intermediate formed when Ga(CH3)3 undergoes gas-phase ligand exchange with AlH3 to yield GaH(CH3)2 and AlH2(CH3), singlet, with both the reactant and the product bonds
functional: r²SCAN-D4//ωB97X-D3(BJ)
remark: not checked against measurements
enthalpy at 298 K relative to the separated reactants: -115.1 kJ/mol

interstitial C at the coincidence interface of C54 TiSi2(001) with Si-terminated 3C-SiC(111), one solute atom per 0.59 nm², matched at 3:7 surface cells, rotated by 10.7°, SiC strained by 1.6% and 1%, with a the shortest axis and c the longest
functional: RPBE
remark: the same calculation in r2SCAN missed its lab check; an idealized interface, with no sites tried inside the SiC
Rice-Wang change in the work of separation per solute atom (negative if embrittling) (solute on the TiSi2 fracture surface): -0.17 eV

sinoite (Si2N2O), vacancy on the nitrogen sublattice, total magnetization (μB): 0 for q = +1, 1 for q = 0
functional: DD-r²SCAN
remark: the same atoms are lower as another defect
mass-weighted displacement ΔQ between the charge states (+1/0): 3.12 amu^½ Å
largest displacement of an atom between the charge states (+1/0): 0.38 Å

LiB in P6_3/mmc, No. 194, r2SCAN-optimized geometry
functional: r²SCAN
remark: the lattice has imaginary phonons at 295 K in one or more functionals
ballistic conductance per area (across the (0001) plane): 0.759 ×10¹⁵ S/m²
ballistic conductance per area (across the (10-10) plane): 0.205 ×10¹⁵ S/m²
ballistic conductance per area (across the (11-20) plane): 0.209 ×10¹⁵ S/m²
ballistic conductance per area (across the (10-11) plane): 0.573 ×10¹⁵ S/m²

amorphous TiO2 with 4.1 OH per nm², reaction O-H* + HfCp(OMe)3 → O-Hf(C5H5)(OMe)2* + MeOH (HfCp(OMe)3 = (cyclopentadienyl)trimethoxohafnium), 1.46 nm² cell, gas at 10 Pa
functional: transition-state theory on r²SCAN+rVV10
remark: this method missed its lab check on sticking probabilities; one patch of a glass that a learned potential made; with estimated vibrations
Arrhenius activation energy of the reaction from the adsorbed state (250 °C): 0.29 eV
log10 of the prefactor of the reaction from the adsorbed state in s⁻¹ (250 °C): 12.7
log10 of the rate constant of the reaction from the adsorbed state in s⁻¹ (250 °C): 9.9
log10 of the reverse rate constant in s⁻¹ (250 °C): 8.1
log10 of the reaction probability per collision (250 °C): 0.0

HfO2 with the monoclinic P21/c structure and 12.5% cationic substitution by Si, fully relaxed Hf28Si4O64 supercell, one special quasi-random structure
functional: r²SCAN+rVV10
remark: not checked against measurements; the monoclinic phase is strongly distorted
shortest edge of the pseudocubic cell: 5.044 Å
middle edge of the pseudocubic cell: 5.062 Å
longest edge of the pseudocubic cell: 5.315 Å

amorphous In-Ga-Zn oxide (In:Ga:Zn = 3:1:2), O atom (bonded to 2 Ga and 1 Zn at 1.83 to 1.94 Å) (the higher in coupling of 2 such), defect-free, quenched sample 4
functional: r²SCAN with semicore states
remark: such values missed their lab check; a learned potential made the glass
quadrupole coupling C_Q of ¹⁷O: 5.63 MHz

Ga2O3 in the amorphous state, Ga atom (bonded to 6 O at 1.90 to 2.20 Å), pristine, quenched model 4
functional: r²SCAN
remark: such values missed their lab check; a learned potential made the glass
quadrupole coupling C_Q of ⁷¹Ga: -18.4 MHz
field-gradient asymmetry η: 0.59

SiCl3I adsorbed on Co/Si-terminated CoSi(100)
functional: detailed balance with unit sticking on optB88-vdW//rev-vdW-DF2
remark: the same calculation in rev-vdW-DF2 missed its lab check on binding energies
log10 of the desorption rate constant in s⁻¹ (200 °C): 6.0
log10 of the desorption rate constant in s⁻¹ (300 °C): 7.8
log10 of the desorption rate constant in s⁻¹ (400 °C): 9.0

non-crystalline Al2O3 with 7.2 surface OH groups per square nanometer, reaction O-H* + HfCpCl3 → O-Hf(C5H5)Cl2* + HCl (HfCpCl3 = trichloro(cyclopentadienyl)hafnium), cell footprint 1.11 nm²
functional: optB88-vdW//r²SCAN+rVV10
remark: not checked against measurements; one patch of a glass that a learned potential made; other bonds change too; the slab has a lower form
reaction energy (from the separated reactants to the adsorbed products): -1.28 eV
reaction energy (from the separated reactants to the separated products): -0.74 eV
desorption energy of the gaseous product: 0.54 eV

gas-phase dissociative ionization e⁻ + NEtMe → MeN=CH2 + CH3⁺ + 2 e⁻, parent molecule: ethylmethylaminyl radical
functional: PBE0-D3(BJ)//ωB97X-D3(BJ)
remark: not checked against measurements
thermochemical threshold energy at 0 K: 11.17 eV

low-density amorphous InGaZnO4 (4.75 g/cm³), Zn atom (bonded to 3 O; to 4 O without the defect; 2.41 Å from the defect) at an O vacancy (charge 0; the missing O was bonded to 1 In, 1 Ga and 1 Zn; nearest metals In at 1.7 Å, Ga at 1.7 Å, Zn at 2.4 Å, Ga at 3.0 Å and Zn at 3.7 Å)
functional: r²SCAN
remark: not checked against measurements; a learned potential made the glass; with the core hole its sign may differ
initial-state Zn 1s binding-energy shift (relative to its element's mean in the defect-free film): 0.36 eV
initial-state Zn 1s binding-energy shift (relative to the same atom without the defect): 0.88 eV

amorphous SiO2 with 4.1 Si-CH3 per nm², O atom (in C11H20O2; bonded to H and C; donating an H bond to O) of reacted 2,2,6,6-tetramethyl-3,5-heptanedione (enol) (turned into C12H23O2 (with CH3 from the slab, on Si)), coverage 0.34 per nm²
functional: r²SCAN ΔSCF on r²SCAN+rVV10 geometries
remark: its lab check passed, but had no case like this; one small patch, and a learned potential made the glass; other products may be lower
core-level O 1s binding energy (from the vacuum level of the adsorbate-free surface, calibrated to one measured line): 537.32 eV
core-level O 1s binding-energy shift (relative to the substrate's own line): -0.01 eV
initial-state part of the O 1s shift (relative to the substrate's own line): -0.03 eV
final-state (screening) part of the O 1s shift (relative to the substrate's own line): 0.02 eV

zinc-blende SiC, oxygen incorporated on the carbon sublattice adjacent to a vacancy on the carbon sublattice, global-minimum configuration found for each charge state
functional: r²SCAN
remark: not checked against measurements
lowest principal value of the elastic dipole (positive if it expands the crystal) (charge 0): -26.2 eV
middle principal value of the elastic dipole (positive if it expands the crystal) (charge 0): 4.6 eV
highest principal value of the elastic dipole (positive if it expands the crystal) (charge 0): 16.1 eV

GaAs (F-43m) with C on 1.56% of the As sites (3.4×10²⁰ cm⁻³), periodic array of neutral dopants, at the undoped r2SCAN lattice, no spin-orbit coupling
functional: TASK on r²SCAN geometries
remark: not checked against measurements
Fermi level below the valence band edge (undoped host with as many holes in rigid bands): 0.151 eV
density of states at the Fermi level (undoped host with as many holes in rigid bands): 3.5e+21 per eV per cm³

single Ru adatom on the W(110) surface alloy with 25 at.% Cu in the outermost layer
functional: transition-state theory on PBEsol with r²SCAN+rVV10's prefactor
remark: not checked against measurements; the added element's arrangement is assumed; the prefactor is assumed, and may be tenfold off
rate per path of exchange with a surface atom (25 °C): 2.5e-06 s⁻¹
rate per path of exchange with a surface atom (100 °C): 0.010 s⁻¹
rate per path of exchange with a surface atom (250 °C): 130 s⁻¹
rate per path of exchange with a surface atom (400 °C): 26000 s⁻¹